DFT (PBEsol) predicts that Cs2F6Hf (space group P-3m1) (remark: without LO-TO splitting) has a highest optical phonon frequency at Γ of 582 1/cm. ωB97X gives NaOSbSr2 (space group P4/mmm) a computed VBM–CBM gap of 5.13 eV. TASK predicts that As2Au2CsK3 (space group Pm) has a me* of 0.40 mₑ. r²SCAN-L gives AgLaSn (space group P4/nmm) (remark: doubtful: it includes the strain energy of another functional's geometry) an E_form of -0.64 eV per atom. HISS predicts that Y2C (space group Cmcm) has a near-Fermi-level density of states (DOS, window half-width ≈ 0.2 eV) of 0.459 states/eV per atom. DFT (PBEsol) predicts that La2AlSn (space group Amm2) has a transverse sound velocity vt of the polycrystalline aggregate of 2.093 km s⁻¹ and a Debye temperature ΘD from the average sound velocity of 224.5 K. AM05 gives Cl4PbSr (space group P4/mmm) an E_form of -1.80 eV per atom. PET-OMat-S (machine-learned potential) gives AsHfPZr (space group P63mc) an E_form of -1.27 eV per atom. SOGGA predicts that AuCdRhZn3 (space group I4/mmm) has a volume per atom of 14.9 Å³ per atom. DFT (PBEsol) gives C2N3Nb3Ta2 (space group P-6m2) a near-Fermi-level density of states (DOS, window half-width ≈ 0.2 eV) of 0.424 states/eV per atom, a shear modulus (VRH average) of 196.9 GPa, a Young's modulus (Voigt–Reuss–Hill average) of 491.0 GPa, a C11 of 578.2 GPa, a C12 of 207.3 GPa and a C13 of 132.1 GPa. SevenNet-0 (machine-learned potential) predicts that Y3CoAl3Si2 (space group P-62m) has a C44 of 36.86 GPa, a νH of 0.353, a polycrystalline longitudinal sound velocity of 5.246 km s⁻¹, a transverse sound velocity vt of the polycrystalline aggregate of 2.502 km s⁻¹ and a Debye temperature ΘD from the average sound velocity of 313.4 K. DFT (r2SCAN) predicts that Sc6AlGaSi4 (space group C2/m) (+0.8% biaxial strain in the (001) plane) (remark: without LO-TO splitting) has a highest optical phonon frequency at Γ of 384 1/cm.